When Si occupying a Ni site at the coincidence-site-lattice Σ5 (310)[001] symmetric tilt boundary in fluorite NiSi2 (substituting on the most compressed Ni site, one antisite atom per 0.92 nm²) is calculated with r2SCAN (remark: not checked against measurements), the segregation energy relative to a substitutional site in bulk NiSi2 (negative = favorable segregation) is -0.13 eV.